DFT results

- TiIn2 intermetallic (P4/mmm, #123): DFT (r2SCAN) magnetic moment 0.4 μB/atom
- FePt8Ga2 intermetallic (C2/m, #12): DFT (r2SCAN) magnetic moment 0.4 μB/atom
- silver copper fluoride (Ag3Cu4F12) (I4/mmm, #139): DFT (r2SCAN) magnetic moment 0.0 μB/atom
- Hf2Co3Zn2 intermetallic (C2/m, #12): DFT (r2SCAN) magnetic moment 0.4 μB/atom
- bismuth iron aluminum oxide (Bi4FeAl7O18) (P2, #3): r²SCAN+U magnetic moment 0.0 μB/atom
- Na2PuTe3 (C2/m): r²SCAN+rVV10 magnetic moment 0.0 μB/atom
- Y10RuZn3 intermetallic (P63/mmc, #194): DFT (r2SCAN) magnetic moment 0.1 μB/atom
- LaV6Sn6 intermetallic (P6/mmm, #191): DFT (r2SCAN) magnetic moment 0.0 μB/atom
- Tl2CeBiS4 (P2/m): r²SCAN+rVV10 magnetic moment 0.0 μB/atom
- Sc11Mg9Pt4 (Cmmm): DFT (r2SCAN) magnetic moment 0.0 μB/atom
- manganese rhodium sulfide (Mn4RhS8) (C2/m, #12): DFT (r2SCAN) magnetic moment 0.0 μB/atom
- scandium manganese ruthenium germanide (Sc3Mn2RuGe3) (Amm2, #38): DFT (r2SCAN) magnetic moment 0.0 μB/atom
- SrCaLa2 (P4mm): DFT (r2SCAN) magnetic moment 0.0 μB/atom
- SrEuSi2N4 (I-4): DFT (r2SCAN) magnetic moment 0.9 μB/atom
- C10H12Br4CoN2 (P-1): r²SCAN+rVV10 magnetic moment 0.1 μB/atom
- LaMn2AsN2 (P21/m, #11): DFT (r2SCAN) magnetic moment 0.0 μB/atom